DFT results

When HfMoC (P3m1) is calculated with PET-OMAD-S (machine-learned potential), the bulk modulus is 204 GPa.